{"formula": "solid-state Hf(C5H5)2Cl2", "case": "molecular crystal, space group P-1, 4 formula units per primitive cell, hypothetical packing copied from the Zr analogue", "xc": "r²SCAN-D4//rev-vdW-DF2", "remark": "the same calculation in rev-vdW-DF2 missed its lab check on differences between like compounds; melting and decomposition are ignored; this method overstates metal-organics' vapor pressures, on average over tenfold", "log₁₀[p_vap(25 °C)/Pa]": -0.4, "log₁₀[p_vap(100 °C)/Pa]": 2.8, "log₁₀[p_vap(150 °C)/Pa]": 4.3, "log₁₀[p_vap(200 °C)/Pa]": 5.5, "solid–vapour equilibrium temperature at 1 Torr [K]": 354}
{"formula": "dried amorphous SiO2, with strained, exposed Si and 1.4 free OH per nm²", "case": "reaction GeCl4 → GeCl3* + Cl*, 1.45 nm² cell", "xc": "r²SCAN+rVV10", "remark": "one patch of a glass that a learned potential made; the slab has a lower form", "transition-state Bader charge of the reacting Si atom [e]": 3.30, "transition-state Bader charge of the reacting O atom [e]": -1.60, "transition-state Bader charge of the reacting Ge atom [e]": 2.01, "transition-state Bader charge of the reacting Cl atom [e]": -0.57}
{"formula": "RuCl2(CO)2* → RuCl2(CO)* + CO* on Ru(0001) precovered with 5.9 Cl atoms/nm²", "case": "1.02 nm² cell", "xc": "r²SCAN+rVV10//rev-vdW-DF2", "remark": "the same calculation in rev-vdW-DF2 missed its lab check on clean surfaces' barriers; the barrier may be too high, as the path starts above the reactants' lowest state; the saddle has no imaginary mode on a rigid slab; the barrier may be too low, as DFT didn't follow the whole path; an earlier saddle may be higher", "activation energy (Ea) relative to the adsorbed reactant state [eV]": 1.18, "transition-state energy relative to that on the clean surface, both referenced to the gas phase [eV]": 3.28}
{"formula": "clean W(110)", "case": "reaction [C4H10N]* + MoCl5 → Cl* + [C4H10N]MoCl4 at a full inhibitor layer of butylamine (bound by BuNH2 → C4H10N* + ½ H2; 6.1 per nm²), 1.48 nm² cell, gas at 10 Pa", "xc": "transition-state theory on r²SCAN+rVV10", "remark": "not checked against measurements; each molecule is taken to wait as the bound ion; from a constrained structure, not a true saddle; other bonds change too; the top may be a constrained point on the way into the layer; with estimated vibrations", "log10 of the back-reaction rate constant in s⁻¹ at 400 °C": 6.3}
{"formula": "hydrogen diffusion in bulk face-centered cubic aluminum", "xc": "DFT (PBEsol)", "remark": "the same calculation in r2SCAN missed its lab check", "energy penalty for substitutional occupancy by H relative to its most stable state there [eV]": 0.42, "interstitial H energy relative to the most stable H site there [eV]": 0.00}
{"formula": "gas-phase dissociative electron attachment e⁻ + GeH(NMe2)2 → GeH(NMe2)⁻ + NMe2", "xc": "B2GP-PLYP-D3(BJ)//ωB97X-D3(BJ)", "remark": "not checked against measurements", "minimum energy thermochemically required for the reaction at 0 K [eV]": 1.10}
{"formula": "pristine CoSi2(111) terminated by a complete Si–Co–Si triple layer", "case": "C atom (in C2H6N; bonded to 3 H and N; one of 2 alike) of reacted Sn(NMe2)4 (split into C6H18N3Sn (on Co and Si) and C2H6N (on Si)), coverage 0.91 per nm²", "xc": "RPBE ΔSCF on r²SCAN+rVV10 geometries", "remark": "not checked against measurements; other products may be lower", "C 1s core-level shift (CLS) from C bonded to 3 H and one N in the isolated Sn(NMe2)4 molecule, aligned to the vacuum level by adding the adsorbate-free slab's work function [eV]": -0.52}
{"formula": "Cu", "sg": "Fm-3m", "case": "free-standing 0.63 nm diameter [110] nanowire, 7 atoms per repeat", "xc": "PBEsol on rescaled r²SCAN geometries", "remark": "not checked against measurements", "E − E_bulk per atom at 0 K [eV per atom]": 0.871, "excess energy per unit nominal surface area at 0 K [J m⁻²]": 1.95}
{"formula": "gas-phase reaction SnCl3(OH) → SnCl2(OH) + Cl", "xc": "a collision-limit estimate on r²SCAN-D4//PBE0-D3(BJ)", "remark": "not checked against measurements", "upper bound on log10(k∞/s⁻¹) at 200 °C": -21.0, "upper bound on log10(k∞/s⁻¹) at 300 °C": -14.3, "upper bound on log10(k∞/s⁻¹) at 400 °C": -9.7}
{"formula": "gallium(III) nitride", "case": "substitutional Re on the Ga site, net spin 1 μB at charge +3 and 2 μB at charge +2", "xc": "r2SCAN meta-GGA", "remark": "such values missed their lab check", "relaxation energy in charge state +3, from the equilibrium geometry of charge state +2 [eV]": 0.52, "Huang–Rhys factor on the q = +3 potential energy surface, starting from the q = +2 structure": 9.4, "accepting-mode phonon energy ħΩ for charge state +3, along the +3/+2 configuration coordinate [meV]": 49, "relaxation energy in charge state +2, from the equilibrium geometry of charge state +3 [eV]": 0.55, "Huang–Rhys factor on the q = +2 potential energy surface, starting from the q = +3 structure": 9.8, "accepting-mode phonon energy ħΩ for charge state +2, along the +3/+2 configuration coordinate [meV]": 50}
{"formula": "isolated Sb⁰–Xe⁰ atom pair", "case": "lowest electronic state found, relative to the separate atoms", "xc": "scalar-relativistic PBE0", "remark": "not checked against measurements", "E_int at R = 1.4 Å [eV]": 72.02, "E_int at R = 1.5 Å [eV]": 51.16, "E_int at R = 1.6 Å [eV]": 36.39, "E_int at R = 1.8 Å [eV]": 18.35, "E_int at R = 2 Å [eV]": 9.270, "E_int at R = 2.2 Å [eV]": 4.801}
{"formula": "clean Mo(110)", "case": "reaction Ru(tmm)(CO)3 → C7H5O3Ru* + H* (by C-H scission; Ru(tmm)(CO)3 = tricarbonyl(trimethylenemethane)ruthenium) at a full inhibitor layer of trimethoxy(propyl)silane (bound by Si(nPr)(OMe)3 → SiC5H13O2* + CH2O* + ½ H2; 2.0 per nm²), 1.54 nm² cell, gas at 10 Pa", "xc": "transition-state theory on r²SCAN+rVV10", "remark": "not checked against measurements; an unconfirmed saddle; with estimated vibrations", "Arrhenius activation energy Ea with the adsorbed state as initial state, T = 250 °C [eV]": 0.52, "log10 of the attempt frequency for reaction from the adsorbed state in s⁻¹ at 250 °C": 10.6, "log10 of the rate constant from the adsorbed state in s⁻¹ at 250 °C": 5.7, "log10 of the back-reaction rate constant in s⁻¹ at 250 °C": 6.3, "log10 of the reaction probability at 250 °C": -6.4}